Formula & Space group & Case & Theory & Remark & Result \\
\hline
Nb2CAs MAX phase & - & r2SCAN-relaxed structure & PBEsol + Boltzmann transport with a constant relaxation time & the same calculation in r2SCAN missed its lab check on Hall coefficients for a constant mean free path & normal Hall coefficient at 295 K (low field along a, negative for n-type conduction) -1.45 ×10⁻¹⁰ m³/C; low-field ordinary R_H (295 K, H ∥ c) -1.60 ×10⁻¹⁰ m³/C; ordinary R_H at 295 K (low-field limit, directional average, negative if electron-like) -1.50 ×10⁻¹⁰ m³/C \\
alpha-Al3Y & - & r2SCAN-relaxed structure & PBEsol + Boltzmann transport with a constant mean free path & the same calculation in r2SCAN missed its lab check; so anisotropic that a polycrystal's value can lie far from the mean & normal Hall coefficient at 295 K (low field along a, negative for n-type conduction) 2.60 ×10⁻¹⁰ m³/C; low-field ordinary R_H (295 K, H ∥ c) -0.654 ×10⁻¹⁰ m³/C; ordinary R_H at 295 K (low-field limit, directional average, negative if electron-like) 1.51 ×10⁻¹⁰ m³/C \\
SrRu4Sb12 & Im-3, #204 & r2SCAN-relaxed structure & LAK + Boltzmann transport with a constant relaxation time & the same calculation in r2SCAN missed its lab check on Hall coefficients for a constant mean free path; may not be converged & weak-field ordinary Hall coefficient at 295 K 0.623 ×10⁻¹⁰ m³/C \\
Ta2Se8I & I422, #97 & r2SCAN-relaxed structure & PBEsol + Boltzmann transport with a constant mean free path & the same calculation in r2SCAN missed its lab check; without dispersion, so weakly bound layers or chains may lie too far apart; the mean Hall coefficient's sign depends on the scattering that is assumed; may not be converged; so anisotropic that a polycrystal's value can lie far from the mean; numerically unsure, as it hardly conducts in one direction & normal Hall coefficient at 295 K (low field along a, negative for n-type conduction) 184 ×10⁻¹⁰ m³/C; low-field ordinary R_H (295 K, H ∥ c) 571 ×10⁻¹⁰ m³/C; ordinary R_H at 295 K (low-field limit, directional average, negative if electron-like) 313 ×10⁻¹⁰ m³/C \\
Hf3Sb & I-4, #82 & r2SCAN-relaxed structure & r2SCAN with spin–orbit coupling + Boltzmann transport with a constant relaxation time & the same calculation in r2SCAN missed its lab check on Hall coefficients for a constant mean free path; so anisotropic that a polycrystal's value can lie far from the mean & normal Hall coefficient at 295 K (low field along a, negative for n-type conduction) -15.8 ×10⁻¹⁰ m³/C; low-field ordinary R_H (295 K, H ∥ c) -6.52 ×10⁻¹⁰ m³/C; ordinary R_H at 295 K (low-field limit, directional average, negative if electron-like) -12.7 ×10⁻¹⁰ m³/C \\
ReSi & P2_13, #198 & r2SCAN-relaxed structure & LAK + Boltzmann transport with a constant relaxation time & the same calculation in r2SCAN missed its lab check on Hall coefficients for a constant mean free path; the mean Hall coefficient's sign depends on the scattering that is assumed & weak-field ordinary Hall coefficient at 295 K -0.377 ×10⁻¹⁰ m³/C \\
La3Ni3Zn & Cmcm, #63 & r2SCAN-relaxed structure, a < b < c & PBEsol + Boltzmann transport with a constant relaxation time & the same calculation in r2SCAN missed its lab check on Hall coefficients for a constant mean free path; a component's sign depends on the scattering that is assumed & normal Hall coefficient at 295 K (low field along a, negative for n-type conduction) -2.98 ×10⁻¹⁰ m³/C; ordinary Hall effect (OHE) coefficient in a weak b-axis magnetic field at 295 K (negative for electrons) -0.845 ×10⁻¹⁰ m³/C; low-field ordinary R_H (295 K, H ∥ c) -3.07 ×10⁻¹⁰ m³/C; ordinary R_H at 295 K (low-field limit, directional average, negative if electron-like) -2.30 ×10⁻¹⁰ m³/C \\
NbS & P-6m2, #187 & r2SCAN-relaxed structure & HSE06 + Boltzmann transport with a constant mean free path & the same calculation in r2SCAN missed its lab check & normal Hall coefficient at 295 K (low field along a, negative for n-type conduction) -0.950 ×10⁻¹⁰ m³/C; low-field ordinary R_H (295 K, H ∥ c) -1.27 ×10⁻¹⁰ m³/C; ordinary R_H at 295 K (low-field limit, directional average, negative if electron-like) -1.06 ×10⁻¹⁰ m³/C \\
tetragonal BaNi2As2 & - & r2SCAN-relaxed structure & HSE06 + Boltzmann transport with a constant relaxation time & the same calculation in r2SCAN missed its lab check on Hall coefficients for a constant mean free path; a component's sign depends on the scattering that is assumed; so anisotropic that a polycrystal's value can lie far from the mean & normal Hall coefficient at 295 K (low field along a, negative for n-type conduction) -0.236 ×10⁻¹⁰ m³/C; low-field ordinary R_H (295 K, H ∥ c) -0.620 ×10⁻¹⁰ m³/C; ordinary R_H at 295 K (low-field limit, directional average, negative if electron-like) -0.364 ×10⁻¹⁰ m³/C \\
SrAl2 & Imma & r2SCAN structure, axes a < c < b & LAK + Boltzmann transport with a constant mean free path & the same calculation in r2SCAN missed its lab check; a component's sign depends on the scattering that is assumed; so anisotropic that a polycrystal's value can lie far from the mean & normal Hall coefficient at 295 K (low field along a, negative for n-type conduction) -4.95 ×10⁻¹⁰ m³/C; ordinary Hall effect (OHE) coefficient in a weak b-axis magnetic field at 295 K (negative for electrons) 21.5 ×10⁻¹⁰ m³/C; low-field ordinary R_H (295 K, H ∥ c) 9.56 ×10⁻¹⁰ m³/C; ordinary R_H at 295 K (low-field limit, directional average, negative if electron-like) 8.70 ×10⁻¹⁰ m³/C \\
LiPt & P-6m2, #187 & r2SCAN-relaxed structure & PBEsol + Boltzmann transport with a constant relaxation time & the same calculation in r2SCAN missed its lab check on Hall coefficients for a constant mean free path; the mean Hall coefficient's sign depends on the scattering that is assumed; so anisotropic that a polycrystal's value can lie far from the mean & normal Hall coefficient at 295 K (low field along a, negative for n-type conduction) -0.560 ×10⁻¹⁰ m³/C; low-field ordinary R_H (295 K, H ∥ c) 2.08 ×10⁻¹⁰ m³/C; ordinary R_H at 295 K (low-field limit, directional average, negative if electron-like) 0.320 ×10⁻¹⁰ m³/C \\
NiSi & Pmmn, #59 & a is the shortest and c the longest lattice vector & r2SCAN + Boltzmann transport with electron-phonon scattering & this method missed its lab check on Hall coefficients for a constant mean free path & normal Hall coefficient at 295 K (low field along a, negative for n-type conduction) 1.41 ×10⁻¹⁰ m³/C; ordinary Hall effect (OHE) coefficient in a weak b-axis magnetic field at 295 K (negative for electrons) -1.71 ×10⁻¹⁰ m³/C; low-field ordinary R_H (295 K, H ∥ c) 1.65 ×10⁻¹⁰ m³/C; ordinary R_H at 295 K (low-field limit, directional average, negative if electron-like) 0.449 ×10⁻¹⁰ m³/C; phonon-limited Hall mobility at 295 K from direction-averaged transport coefficients 4.9 cm2/V·s \\